DFT results

With r2SCAN on r2SCAN+rVV10 geometries, we obtain for a surface Al atom (bonded to F and 4 O, and to Br of the adsorbate; 1.8 Å below the adsorbate-free surface's top heavy atom) beside intact adsorbed HBr on am-Al<sub>2</sub>O<sub>3</sub> with a surface F concentration of 7.2 at./nm² (0.90 nm⁻² coverage) (remark: one small patch, and a learned potential made the glass; the surface is metastable, as it has a lower form; a bond of the surface opens) a Q<sub>Bader</sub> of Al (ground state) of 2.51 e and an Al Bader charge (core-hole state, incl. hole charge) of 2.86 e.